Computed values

Nb$_{3}$Ru$_{3}$GeSi$_{2}$ (P-62m) | optB88-vdW | density of states within about 0.4 eV of the Fermi energy: 0.725 states/eV per atom
HfIr$_{3}$B$_{4}$ (P-3), V$_{\mathrm{Hf}}$ (q = 0) defect, cell size N$_{atoms}$ = 48 | rev-vdW-DF2 | density of states within about 0.4 eV of the Fermi energy: 0.193 states/eV per atom
Na$_{2}$MoF$_{6}$ (P-31m) | r2SCAN | density of states within about 0.4 eV of the Fermi energy: 0.463 states/eV per atom | spin polarization around the Fermi energy: 100 % | largest local spin magnetic moment μ$_{spin}$: 1.754 μB
Ta$_{2}$NbWC$_{2}$ (P3m1), V$_{\mathrm{Ta}}$ (q = 0) defect (site 1 of 2), cell size N$_{atoms}$ = 24 | PBEsol | density of states within about 0.4 eV of the Fermi energy: 0.394 states/eV per atom
VTe$_{5}$, Br$_{\mathrm{Te}}$ defect (6-fold site) in a sheet, substituted fraction x = 1/30 | PBEsol | density of states within about 0.4 eV of the Fermi energy: 0.424 states/eV per atom | spin polarization around the Fermi energy: 42.30 % | cell spin magnetic moment: 5.918 μB | largest local spin magnetic moment μ$_{spin}$: 1.195 μB
HfZrSnN (P-6m2), Zr$_{\mathrm{Hf}}$ (q = 0) defect, cell size N$_{atoms}$ = 32 | SG4 | density of states within about 0.4 eV of the Fermi energy: 0.443 states/eV per atom
AlB2-type niobium diboride (P6/mmm) | BLYP | density of states within about 0.4 eV of the Fermi energy: 0.337 states/eV per atom
Nb2Te (P4/nmm), neutral Nb-on-Te antisite, 24-atom cell | r²SCAN+D3(BJ)-ATM | density of states within about 0.4 eV of the Fermi energy: 0.633 states/eV per atom
Ca$_{2}$Pt$_{3}$CuAl$_{4}$ (C222), Cd$_{\mathrm{Al}}$ defect (site 1 of 3), substituted fraction x = 1/12 | HSE06 | density of states within about 0.4 eV of the Fermi energy: 0.361 states/eV per atom
TiCrAs (P-62m) | SOGGA | density of states within about 0.4 eV of the Fermi energy: 0.740 states/eV per atom
SrCaGa4 (F-43m), neutral Ca vacancy, 48-atom cell | PBEsol+D3(BJ) (remark: doubtful) | density of states within about 0.4 eV of the Fermi energy: 0.543 states/eV per atom
AuAg$_{4}$In$_{7}$ (Amm2), B$_{\mathrm{i}}$ (q = 0) defect, cell size N$_{atoms}$ = 24 | PBEsol | density of states within about 0.4 eV of the Fermi energy: 0.346 states/eV per atom
A15 Nb$_{3}$Te, In$_{\mathrm{Nb}}$ defect, substituted fraction x = 1/24 | HSE06 | density of states within about 0.4 eV of the Fermi energy: 0.460 states/eV per atom
LaPdSi$_{2}$ (Cmcm) | r²SCAN+SOC | density of states within about 0.4 eV of the Fermi energy: 0.371 states/eV per atom
ZrMnGa$_{5}$ (P4/mmm) | r2SCAN | density of states within about 0.4 eV of the Fermi energy: 0.385 states/eV per atom | spin polarization around the Fermi energy: -7.59 % | largest local spin magnetic moment μ$_{spin}$: 2.738 μB
SrAu11Cu (P-1), neutral Au vacancy (next to 12 Au, 1 Cu and 1 Sr), 26-atom cell | r²SCAN+D3(BJ)-ATM (remark: doubtful) | density of states within about 0.4 eV of the Fermi energy: 0.237 states/eV per atom